Q: What does r²SCAN give for Ni8Sn in I4/mmm (+1.5% equibiaxial strain in (001))?
A: The lowest optical phonon frequency at Γ (imaginary shown as negative) is 127.6 cm^-1.

Q: What does LDA give for Sc2AlGaN4 in C2/m (+2.4% biaxial strain in the (001) plane, other dimensions held)?
A: The E(ε) − E(0) is 18.23 meV/atom and the mean in-plane stress (negative in compression) is 11.94 GPa.

Q: What does r²SCAN give for Ge3Si7 in Imm2?
A: The lowest optical phonon frequency at Γ (imaginary shown as negative) is 84.88 cm^-1.

Task: estimate the GAM result for CaWO4 in P2/c.
Answer: ε∞ (isotropic average) 4.062 and directionally averaged long-wavelength refractive index 2.015
As measured, CaWO4 (I41/a) has a refractive index of 1.92 (at 430 nm). As measured, CaWO4 (scheelite, I41/a) has an electronic permittivity of 3.75 (along c).